Within ωB97X-D3(BJ), gaseous P(O)H2⁻ (singlet, anion of: dihydridooxophosphorus) is found to have a net Hirshfeld charge on the P atom of -0.19 e, a net Hirshfeld charge on the O atom of -0.59 e and a q_Hirshfeld per H atom of -0.11 e.
Within optB88-vdW//rev-vdW-DF2, the decomposition of HCOOH* to HCOO* + H* on the (0001) surface of ruthenium precovered with ethylbenzene at 1.3 molecules per square nanometer (1.59 nm² cell, PhEt: ethylbenzene) (remark: not checked against measurements) is found to have a reaction energy E_rxn, non-interacting separate adsorbates of -1.23 eV.
Within ωB97M-V//ωB97X-D3(BJ), gaseous NbO(OMe)2 (name: dimethoxooxoniobium) is found to have a contribution of niobium 4d atomic orbitals to the molecular orbital that loses an electron on vertical ionization of 61 %, a contribution of niobium 5s atomic orbitals to the molecular orbital that loses an electron on vertical ionization of 25 %, a contribution of oxygen 2p atomic orbitals to the molecular orbital that loses an electron on vertical ionization of 9 %, a weight of the vertical-ionisation hole orbital outside the span of the occupied free-atom shells of 5 % and a √⟨r²⟩ of the orbital emptied upon vertical ionization of 1.5 Å.
One Xe atom in hydrogenated amorphous SiCN with 21 atomic percent hydrogen (simulated as Si46N32C26H28) (at rest in the lowest-energy site of one cell, centered 2.22 Å from the nearest atom of the pristine glass, shortest contact Xe–H 2.30 Å) was studied in r²SCAN+rVV10 (remark: the glass is a bond-switching model), where its rigid-host harmonic ω_max of the guest equals 120 cm-1, its 2nd highest harmonic eigenfrequency of the guest with the glass immobilised equals 100 cm-1 and its 3rd highest harmonic normal-mode frequency of the gas species with the glass network fixed equals 80 cm-1.
CH2CCH2(ads) → CH2CCH(ads) + H(ads) on Si-terminated NiSi2(111) was studied in harmonic transition-state theory on RPBE//rev-vdW-DF2, where its log10 of the rate constant of the forward reaction in s⁻¹ at 200 °C equals -2.4, its log10 of the rate constant of the forward reaction in s⁻¹ at 300 °C equals 0.3, its log10 of the rate constant of the forward reaction in s⁻¹ at 400 °C equals 2.3, its log10 k_b (s⁻¹ per site, unit coverages) at 300 °C equals 6.5 and its log₁₀ of the surface reaction probability per collision from the gas phase at 300 °C equals -8.2.
A surface O atom (bonded to Hf, and to Hf of the adsorbate; accepting an H bond from O; level with the adsorbate-free surface's top heavy atom) beside the adsorbed product of the step O-Hf(OMe)3* + H2O → O-Hf(OH)(OMe)2* + MeOH (earlier: Hf(OMe)4 monomer binds at O-H and loses OMe as MeOH) on hydroxylated monoclinic HfO2(-111) surface (2.3 terminal OH/nm², 2.3 bridging OH/nm²) (surface concentration Γ = 0.76 nm⁻²) was studied in r²SCAN on r²SCAN+rVV10 geometries (remark: the product may have lower forms), where its ground-state QTAIM charge of O equals -1.25 e and its Bader charge on O in the core-hole state, including the charge of the hole equals -0.74 e.
Within r²SCAN+rVV10, Pd_4 supported on single-layer h-BN (putative global minimum, unreacted with the surface) (remark: this method missed its lab check) is found to have an average adatom–adatom binding energy per atom of the cluster, isolated-adatom reference (positive = attractive) of 1.05 eV, an E_detach (one atom to an isolated adatom) of 2.35 eV, an E_b = (E_slab + n E_atom − E_cluster/slab)/n of 2.34 eV and an energy to split into supported clusters of 2 and 2 atoms of 3.11 eV.
a Ga vacancy with added 3 H near the interface of amorphous Al2O3 on amorphous InGa3Zn2O8 (2.2 Å into the amorphous InGa3Zn2O8 from interface 1) was studied in HISS (remark: one site in one model; the defect moves or rebonds away from this site; not checked against measurements), where its E_bind(3 H) referenced to free atoms, positive for binding, at E_F = E_C of a-InGa3Zn2O8 equals 8.82 eV.
Ti2Cu in I4/mmm, tetragonal (r2SCAN lattice parameters and atomic positions) was studied in PBEsol + Boltzmann transport with a constant mean free path (remark: not checked against measurements), where its orbital contribution to the transverse MR ratio (3-axis avg., B·λ = 100 T·nm) equals 0.83 %, its orbital contribution to the transverse MR ratio (3-axis avg., B·λ = 1000 T·nm) equals 31 %, its longitudinal orbital magnetoresistance Δρ/ρ at Bℓ = 100 T nm, averaged over three axes equals 0.52 % and its longitudinal orbital magnetoresistance Δρ/ρ at Bℓ = 1000 T nm, averaged over three axes equals 16 %.
gaseous RhF2(OH) (name: difluoro(hydroxo)rhodium) was studied in ωB97M-V without VV10//ωB97X-D3(BJ), where its dipole moment equals 1.26 D.
Within PBE0-D3(BJ)/SMD//B3LYP-D4 with no outer waters, the exchange reaction C6H6O2 + [VO2(OH)2]⁻ ⇌ H2O + [VO2(C6H5O2)(OH)]⁻ in aq. solution (ligand, in any protonation state: catecholate) (remark: not checked against measurements, and ωB97M-V/SMD's mean absolute error on binding constants is 8.1 log units) is found to have a log K value for the reaction at 25 °C of 0.5.
an interstitial N2 molecule in amorphous Ga-Zn oxide (Ga:Zn = 1:2) (charge 0, as an N2 molecule, with N bonded to no metal, and N bonded to no metal) was studied in DFT (r2SCAN) (remark: a learned potential made the glass), where its length of the N-N bond equals 1.095 Å, its highest harmonic vibrational frequency of the defect atoms (host fixed) equals 2391 cm-1 and its average partial charge of that nitrogen from Bader analysis equals -0.04 e.
Within hybrid DFT (HSE06), substitutional Mo on the W site in freestanding 2H-WTe2 monolayer (remark: not checked against measurements) is found to have a formation energy in the neutral charge state with bulk bcc Mo and bcc W as references of -0.62 eV.
A surface Ru atom (bonded to H, 6 Al and 4 Ru, and to 2 C of the adsorbate; 0.2 Å above the adsorbate-free surface's top heavy atom) beside intact adsorbed acetylacetone (enol) on bare RuAl(110) (coverage 1.00 per nm²) was studied in r²SCAN+rVV10, where its bond length d(Ru-H) equals 1.82 Å, its shortest Ru–Al bond length equals 2.56 Å, its maximum Ru–Al bond length equals 2.73 Å, its shortest Ru–Ru bond equals 2.95 Å, its longest Ru–Ru bond equals 3.13 Å and its shortest Ru–C bond length to the adsorbate equals 2.30 Å.
Within LDA on r²SCAN+rVV10 geometries, wz-AlN with V_N at the 180° DW on (21-30) (kinked IDB*, kink spacing 2½ cells, migrating by kink motion, charge state +3, one defect per 123 Å² of wall) (remark: not checked against measurements; uncorrected for its images' field, which can attract the wall) is found to have an energy of attraction between the defect and the domain wall (negative if they repel) of 0.517 eV and a magnitude of the defect energy difference between the two domains of 0.000 eV.
the gas-phase reaction GeCl3(Me-amd) → GeCl2(Me-amd) + Cl (Me-amd: N,N'-dimethylacetamidinato) was studied in a collision-limit estimate on r²SCAN-D4//PBE0-D3(BJ) (remark: not checked against measurements), where its upper-bound log10 k(p→∞) at 200 °C, with k in s⁻¹ equals -21.5, its upper-bound log10 k(p→∞) at 300 °C, with k in s⁻¹ equals -14.7 and its upper-bound log10 k(p→∞) at 400 °C, with k in s⁻¹ equals -9.9.
the gas-phase dissociative electron attachment e⁻ + GeMe3(CH2Ph) → GeMe3⁻ + CH2Ph was studied in B2GP-PLYP-D3(BJ)//ωB97X-D3(BJ) (remark: not checked against measurements; spin-contaminated), where its thermodynamic threshold (T = 0 K) equals 1.99 eV.
Within ωB97M-V/SMD//B3LYP-D4, Si–O scission in Si(OH)3-OH(aq) by H3PO4 + H3O⁺ (3 more waters included explicitly, 1 mol dm⁻³ etchant with its components already associated, proceeds associatively) (remark: this method missed its lab check) is found to have a gas-phase electronic term ΔE‡_gas of the Gibbs energy of activation at 25 °C of -59.5 kJ/mol, an implicit solvation contribution to the free energy barrier at 25 °C of 38.9 kJ/mol, a ΔZPVE term in ΔG‡ (25 °C) of 12.6 kJ/mol, a thermal enthalpy contribution to the Gibbs free energy of activation at 25 °C of -3.0 kJ/mol and an entropic contribution (−TΔS‡) to the Gibbs free energy of activation at 25 °C of 59.1 kJ/mol.
interstitial N at the coincidence interface of RuAl(110) with Ti(0001) (one solute atom per 1.26 nm², matched at 10:18 surface cells, rotated by 5.3°, Ti strained by -2.2% and -4.2%) was studied in RPBE (remark: the same calculation in r2SCAN missed its lab check; an idealized interface, with no sites tried inside the Ti; the conductor would break within itself first), where its Rice-Wang strengthening energy per solute atom (positive = strengthening, negative = embrittling), solute remaining on the RuAl surface equals 0.73 eV.
a neutral Mo atom interacting with a neutral Pd atom in vacuum (lowest-energy state found, ratio of the interatomic potential to the unscreened nuclear repulsion) was studied in scalar-relativistic r²SCAN (remark: not checked against measurements), where its screening function at an interatomic distance of 0.7 Å equals 0.0236, its screening function at an interatomic distance of 0.8 Å equals 0.0157, its screening function at an interatomic distance of 0.9 Å equals 0.0104, its screening function at an interatomic distance of 1 Å equals 0.00696, its screening function at an interatomic distance of 1.1 Å equals 0.00470 and its screening function at an interatomic distance of 1.2 Å equals 0.00317.
The reaction C4H11O3Si* + H* → C4H10 + H2O3Si* at a full inhibitor layer of butyltrihydroxysilane (bound by Si(nBu)(OH)3 + OH* → SiC4H11O3* + H2O; 3.6 per nm²) on a-Al2O3 with a surface OH coverage of 7.2 per nm² (1.11 nm² supercell) was studied in r²SCAN+rVV10 (remark: this method missed its lab check on layers' densities and losses; a higher saddle may lie on the way; one patch of a glass that a learned potential made; the slab has a lower form), where its barrier height equals 1.98 eV.
gaseous BF2(OH)⁺ (doublet, cation of: difluoro(hydroxy)borane) was studied in ωB97X-D3(BJ), where its vibrational zero-point energy equals 0.584 eV, its lowest normal-mode frequency (harmonic) equals 232 cm-1 and its highest ν_harm equals 3482 cm-1.
Within ωB97M-V//ωB97X-D3(BJ), gaseous TaF(NH2) (name: amidofluorotantalum) (remark: a ground state's spin is unsure) is found to have a spin multiplicity of the ground state of 2.
Within PBE0-D3(BJ), the gas-phase reaction SiH2I2 + H2O → SiH2I(OH) + HI is found to have an absolute wavenumber of the transition state's imaginary normal mode of 97 cm-1, an interatomic distance between oxygen and hydrogen in the transition state, for the bond that breaks of 1.057 Å, an interatomic distance between silicon and iodine in the transition state, for the bond that breaks of 3.046 Å, a forming I-H bond length in the transition state of 2.113 Å and a forming Si-O bond length in the transition state of 1.778 Å.